First-principles data

orthorhombic In2 La1 Pd5 (Immm) | r2SCAN | V$_{zz}$(La): -4.18 ×10²¹ V/m² | asymmetry parameter of the electric field gradient at La: 0.22 | magnitude of the La quadrupole coupling constant: 20.8 MHz | highest-frequency La NQR line: 4.44 MHz | V$_{zz}$(In): -20.9 ×10²¹ V/m² | asymmetry parameter of the electric field gradient at In: 0.01
Li3TlIn2O6 (C2/m) | r2SCAN | V$_{zz}$(Tl): 8.68 ×10²¹ V/m² | asymmetry parameter of the electric field gradient at Tl: 0.09 | V$_{zz}$(In): 2.34 ×10²¹ V/m² | asymmetry parameter of the electric field gradient at In: 0.06 | magnitude of the In quadrupole coupling constant: 43.7 MHz | highest-frequency In NQR line: 7.28 MHz
orthorhombic In4 Mg5 Sn2 (Pbam) | r2SCAN | V$_{zz}$(Sn): -10.9 ×10²¹ V/m² | asymmetry parameter of the electric field gradient at Sn: 0.23
rhombohedral Mo6 V1 (R$\bar{3}$m) | r2SCAN | V$_{zz}$(V): 0.02 ×10²¹ V/m²